DFT results

| Formula | Space group | Method | Result |
|---|---|---|---|
| Sr$_{2}$ZnAl$_{2}$ | C2/m | DFT (r2SCAN) | 4d-projected local density of states at the Fermi level per eV per strontium atom 0.57; 3d-projected local density of states at the Fermi level per eV per zinc atom 0.011; 3p-projected local density of states at the Fermi level per eV per aluminum atom 0.70 |
| Sc$_{4}$CoPd$_{2}$Ag | R$\bar{3}$m | DFT (r2SCAN) | 3d-projected local density of states at the Fermi level per eV per scandium atom 0.56; 3d-projected local density of states at the Fermi level per eV per cobalt atom 0.28; 4d-projected local density of states at the Fermi level per eV per palladium atom 0.16; 4d-projected local density of states at the Fermi level per eV per silver atom 0.072 |
| CaAg2 | Fd-3m | DFT (r2SCAN) | 3d-projected local density of states at the Fermi level per eV per calcium atom 0.65; 4d-projected local density of states at the Fermi level per eV per silver atom 0.065 |
| ZrNb$_{2}$Pd$_{9}$ | I4/mmm | DFT (r2SCAN) | 4d-projected local density of states at the Fermi level per eV per zirconium atom 0.53; 4d-projected local density of states at the Fermi level per eV per niobium atom 0.82; 4d-projected local density of states at the Fermi level per eV per palladium atom 0.13 |
| Mg$_{2}$InGa$_{6}$ | Immm | DFT (r2SCAN) | 5s-projected local density of states at the Fermi level per eV per indium atom 0.17; 5p-projected local density of states at the Fermi level per eV per indium atom 0.25; 4s-projected local density of states at the Fermi level per eV per gallium atom 0.056; 4p-projected local density of states at the Fermi level per eV per gallium atom 0.30 |
| HfPtAu$_{2}$ | Pmmn | DFT (r2SCAN) | 5d-projected local density of states at the Fermi level per eV per hafnium atom 0.52; 5d-projected local density of states at the Fermi level per eV per platinum atom 0.15; 5d-projected local density of states at the Fermi level per eV per gold atom 0.12 |
| Zr$_{3}$MnGa$_{3}$Ge$_{2}$ | P$\bar{6}$2m | DFT (r2SCAN) | 4d-projected local density of states at the Fermi level per eV per zirconium atom 0.55; 3d-projected local density of states at the Fermi level per eV per manganese atom 0.76; 4s-projected local density of states at the Fermi level per eV per gallium atom 0.018; 4p-projected local density of states at the Fermi level per eV per gallium atom 0.11; 4s-projected local density of states at the Fermi level per eV per germanium atom 0.012; 4p-projected local density of states at the Fermi level per eV per germanium atom 0.061 |
| BaNiScS$_{3}$ | Cmcm | DFT (r2SCAN) | 5d-projected local density of states at the Fermi level per eV per barium atom 0.032; 3d-projected local density of states at the Fermi level per eV per nickel atom 0.88; 3d-projected local density of states at the Fermi level per eV per scandium atom 0.12; 3p-projected local density of states at the Fermi level per eV per sulfur atom 0.083 |
| ScHf$_{3}$Rh$_{4}$ | Pmmm | DFT (r2SCAN) | 3d-projected local density of states at the Fermi level per eV per scandium atom 0.48; 5d-projected local density of states at the Fermi level per eV per hafnium atom 0.70; 4d-projected local density of states at the Fermi level per eV per rhodium atom 0.53 |
| Ti$_{2}$Ir$_{6}$B | P4/mmm | DFT (r2SCAN) | 3d-projected local density of states at the Fermi level per eV per titanium atom 0.18; 5d-projected local density of states at the Fermi level per eV per iridium atom 0.42; 2p-projected local density of states at the Fermi level per eV per boron atom 0.028 |
| skutterudite nickel triphosphide | - | DFT (r2SCAN) | 3d-projected local density of states at the Fermi level per eV per nickel atom 0.72; 3p-projected local density of states at the Fermi level per eV per phosphorus atom 0.29 |
| ZrNiZn$_{11}$ | C2/m | DFT (r2SCAN) | 4d-projected local density of states at the Fermi level per eV per zirconium atom 1.06; 3d-projected local density of states at the Fermi level per eV per nickel atom 0.60; 3d-projected local density of states at the Fermi level per eV per zinc atom 0.008 |
| Pr3Co3Ga | Cmcm | DFT (r2SCAN) | 5d-projected local density of states at the Fermi level per eV per praseodymium atom 0.63; 3d-projected local density of states at the Fermi level per eV per cobalt atom 0.55; 4s-projected local density of states at the Fermi level per eV per gallium atom 0.039; 4p-projected local density of states at the Fermi level per eV per gallium atom 0.52 |
| Na3MnPu2Se6 | C2/m | r2SCAN+rVV10 | 3d-projected local density of states at the Fermi level per eV per manganese atom 0.048; 6d-projected local density of states at the Fermi level per eV per plutonium atom 0.047; 5f-projected local density of states at the Fermi level per eV per plutonium atom 1.38; 4p-projected local density of states at the Fermi level per eV per selenium atom 0.084 |
| Ca$_{12}$MgCu$_{5}$ | Immm | DFT (r2SCAN) | 3d-projected local density of states at the Fermi level per eV per calcium atom 0.69; 3d-projected local density of states at the Fermi level per eV per copper atom 0.048 |
| NbPt$_{2}$Cu | P4/mmm | DFT (r2SCAN) | 4d-projected local density of states at the Fermi level per eV per niobium atom 1.00; 5d-projected local density of states at the Fermi level per eV per platinum atom 0.45; 3d-projected local density of states at the Fermi level per eV per copper atom 0.21 |
| TiSbSe$_{4}$ | C2/m | r2SCAN+rVV10 | 3d-projected local density of states at the Fermi level per eV per titanium atom 0.68; 5s-projected local density of states at the Fermi level per eV per antimony atom 0.30; 5p-projected local density of states at the Fermi level per eV per antimony atom 0.046; 4p-projected local density of states at the Fermi level per eV per selenium atom 0.28 |
| SrAgIn$_{2}$ | Cmcm | DFT (r2SCAN) | 4d-projected local density of states at the Fermi level per eV per strontium atom 0.37; 4d-projected local density of states at the Fermi level per eV per silver atom 0.035; 5s-projected local density of states at the Fermi level per eV per indium atom 0.057; 5p-projected local density of states at the Fermi level per eV per indium atom 0.34 |
| vanadium-gallium (V$_{3}$Ga) | P4/mmm | DFT (r2SCAN) | 3d-projected local density of states at the Fermi level per eV per vanadium atom 0.65; 4s-projected local density of states at the Fermi level per eV per gallium atom 0.003; 4p-projected local density of states at the Fermi level per eV per gallium atom 0.075 |
| Ca2IrCu2 | C2/c | DFT (r2SCAN) | 3d-projected local density of states at the Fermi level per eV per calcium atom 0.22; 5d-projected local density of states at the Fermi level per eV per iridium atom 0.53; 3d-projected local density of states at the Fermi level per eV per copper atom 0.10 |
| LaCo2Al | P63/mmc | DFT (r2SCAN) | 5d-projected local density of states at the Fermi level per eV per lanthanum atom 0.73; 4f-projected local density of states at the Fermi level per eV per lanthanum atom 0.059; 3d-projected local density of states at the Fermi level per eV per cobalt atom 0.55; 3p-projected local density of states at the Fermi level per eV per aluminum atom 0.27 |
| RhAl4Ge | I41/amd | DFT (r2SCAN) | 4d-projected local density of states at the Fermi level per eV per rhodium atom 0.14; 3p-projected local density of states at the Fermi level per eV per aluminum atom 0.23; 4s-projected local density of states at the Fermi level per eV per germanium atom 0.029; 4p-projected local density of states at the Fermi level per eV per germanium atom 0.25 |
| CaNiCuSi2 | I-4m2 | DFT (r2SCAN) | 3d-projected local density of states at the Fermi level per eV per calcium atom 0.39; 3d-projected local density of states at the Fermi level per eV per nickel atom 0.70; 3d-projected local density of states at the Fermi level per eV per copper atom 0.15; 3p-projected local density of states at the Fermi level per eV per silicon atom 0.44 |
| Ba2RhP | Amm2 | r2SCAN+rVV10 | 5d-projected local density of states at the Fermi level per eV per barium atom 0.17; 4d-projected local density of states at the Fermi level per eV per rhodium atom 0.24; 3p-projected local density of states at the Fermi level per eV per phosphorus atom 0.15 |
| BaAg2In5 | Immm | DFT (r2SCAN) | 5d-projected local density of states at the Fermi level per eV per barium atom 0.38; 4d-projected local density of states at the Fermi level per eV per silver atom 0.054; 5s-projected local density of states at the Fermi level per eV per indium atom 0.088; 5p-projected local density of states at the Fermi level per eV per indium atom 0.30 |
| ordered Sr$_{0.5}$Ca$_{0.5}$Sn | Pmc2$_{1}$ | DFT (r2SCAN) | 4d-projected local density of states at the Fermi level per eV per strontium atom 0.49; 3d-projected local density of states at the Fermi level per eV per calcium atom 0.31; 5s-projected local density of states at the Fermi level per eV per tin atom 0.027; 5p-projected local density of states at the Fermi level per eV per tin atom 0.25 |
| TaRuSi | Pnma | DFT (r2SCAN) | 5d-projected local density of states at the Fermi level per eV per tantalum atom 0.87; 4d-projected local density of states at the Fermi level per eV per ruthenium atom 0.77; 3p-projected local density of states at the Fermi level per eV per silicon atom 0.13 |
| Ni$_{4}$Rh$_{2}$Pt$_{3}$ | C2/m | DFT (r2SCAN) | 3d-projected local density of states at the Fermi level per eV per nickel atom 1.05; 4d-projected local density of states at the Fermi level per eV per rhodium atom 0.99; 5d-projected local density of states at the Fermi level per eV per platinum atom 0.57 |
| cobalt distannide (CoSn$_{2}$) | Fm$\bar{3}$m | DFT (r2SCAN) | 3d-projected local density of states at the Fermi level per eV per cobalt atom 0.86; 5s-projected local density of states at the Fermi level per eV per tin atom 0.076; 5p-projected local density of states at the Fermi level per eV per tin atom 0.29 |
| CaSc$_{5}$Ga$_{6}$ | C2/m | DFT (r2SCAN) | 3d-projected local density of states at the Fermi level per eV per calcium atom 0.24; 3d-projected local density of states at the Fermi level per eV per scandium atom 0.78; 4s-projected local density of states at the Fermi level per eV per gallium atom 0.039; 4p-projected local density of states at the Fermi level per eV per gallium atom 0.21 |
| Sc$_{6}$Ru$_{5}$Pd | Immm | DFT (r2SCAN) | 3d-projected local density of states at the Fermi level per eV per scandium atom 0.43; 4d-projected local density of states at the Fermi level per eV per ruthenium atom 0.35; 4d-projected local density of states at the Fermi level per eV per palladium atom 0.098 |
| TiCoRhGe | F$\bar{4}$3m | DFT (r2SCAN) | 3d-projected local density of states at the Fermi level per eV per titanium atom 0.26; 3d-projected local density of states at the Fermi level per eV per cobalt atom 0.060; 4d-projected local density of states at the Fermi level per eV per rhodium atom 0.11; 4s-projected local density of states at the Fermi level per eV per germanium atom 0.003; 4p-projected local density of states at the Fermi level per eV per germanium atom 0.041 |